Sc₂ThCaSi₂ (space group P2₁/m) / r²SCAN / atomic volume: 24.0 Å^3/atom
Zn4SiTe6 (space group P-421m) / r2SCAN+rVV10 / atomic volume: 29.1 Å^3/atom